Calculated properties

Q: What does r2SCAN+rVV10 give for the reaction HfCl4 → HfCl3* + Cl* at a full inhibitor layer of 3-hexyne (bound by hexyne → C6H9* + ½ H2; 3.4 per nm²), less one molecule per cell, on clean cobalt (0001) surface (supercell area of 1.47 nm²)?
A: The transition-state Bader charge of the reacting Co atom is 0.09 e, the transition-state Bader charge of the reacting Hf atom is 2.15 e and the transition-state Bader charge of the reacting Cl atom is -0.62 e.